Within RPBE-D3//r2SCAN+rVV10, AlMe2(OiPr) adsorbed on Si(111), with one H on each top Si atom (not dissociated, surface concentration 0.87E14 cm-2) (remark: not checked against measurements; counts from the monomer, though the vapour can be largely dimers) is found to have a binding energy to the surface (negative if bound) of -0.47 eV.